First-principles data

zirconium carbide ZrC in No. 225, Au diffusion by exchange with a vacancy, on Zr's site, paired with a vacancy of Zr by r2SCAN (remark: not checked against measurements) => E$_{b}$(solute–vacancy), with E$_{b}$ > 0 for attraction 3.26 eV
tantalum carbide TaC in No. 225, Sb diffusion by exchange with a vacancy, on C's site, paired with a vacancy of C by optB86b-vdW on r2SCAN geometries (remark: not checked against measurements; may not be converged with the cell's size) => E$_{b}$(solute–vacancy), with E$_{b}$ > 0 for attraction 0.45 eV
niobium nitride Nb$_{4}$N$_{3}$ in No. 139, Si diffusion by exchange with a vacancy, on Nb's site, paired with a vacancy of Nb by optB86b-vdW on r2SCAN geometries (remark: not checked against measurements) => E$_{b}$(solute–vacancy), with E$_{b}$ > 0 for attraction 0.64 eV
IrSi in Pnma, Co migration by the vacancy mechanism, on Ir's site, paired with a vacancy of Ir, axes b < a < c by r2SCAN (remark: not checked against measurements) => E$_{b}$(solute–vacancy), with E$_{b}$ > 0 for attraction 0.03 eV
RuAl intermetallic in No. 221, Be diffusion by exchange with a vacancy, on Ru's site, paired with a vacancy of Ru by PBEsol on r2SCAN geometries (remark: not checked against measurements) => E$_{b}$(solute–vacancy), with E$_{b}$ > 0 for attraction 0.28 eV
tantalum nitride TaN in No. 189, Cr diffusion by exchange with a vacancy, on Ta's site, paired with a vacancy of Ta by PBEsol on r2SCAN geometries (remark: not checked against measurements; may not be converged with the cell's size) => E$_{b}$(solute–vacancy), with E$_{b}$ > 0 for attraction -0.09 eV
Ni$_{2}$Al$_{3}$ intermetallic in No. 164, Sb diffusion by exchange with a vacancy, on Al's site, paired with a vacancy of Al by r2SCAN (remark: not checked against measurements; the host rearranges differently round the pair and the lone vacancy; in the lowest pair an atom of Ni has filled the Al vacancy and left its own site empty) => E$_{b}$(solute–vacancy), with E$_{b}$ > 0 for attraction 0.75 eV
Ni2Si in Pnma, Ga migration by the vacancy mechanism, on Ni's site, paired with a vacancy of Ni, axes b < a < c by RPBE on r2SCAN geometries (remark: not checked against measurements) => E$_{b}$(solute–vacancy), with E$_{b}$ > 0 for attraction 0.22 eV
tungsten carbide WC in No. 187, Zn diffusion by exchange with a vacancy, on C's site, paired with a vacancy of C by optB86b-vdW on r2SCAN geometries (remark: not checked against measurements) => E$_{b}$(solute–vacancy), with E$_{b}$ > 0 for attraction 0.45 eV
tantalum boride TaB$_{2}$ in No. 191, Sb diffusion by exchange with a vacancy, on Ta's site, paired with a vacancy of Ta by r2SCAN (remark: not checked against measurements; the ideal crystal is unstable in this method) => E$_{b}$(solute–vacancy), with E$_{b}$ > 0 for attraction 0.52 eV
zirconium nitride ZrN in No. 225, Cd diffusion by exchange with a vacancy, on Zr's site, paired with a vacancy of Zr by optB86b-vdW on r2SCAN geometries (remark: not checked against measurements) => E$_{b}$(solute–vacancy), with E$_{b}$ > 0 for attraction 0.05 eV
hafnium nitride HfN in No. 225, Sn diffusion by exchange with a vacancy, on Hf's site, paired with a vacancy of Hf by RPBE on r2SCAN geometries (remark: not checked against measurements) => E$_{b}$(solute–vacancy), with E$_{b}$ > 0 for attraction 0.13 eV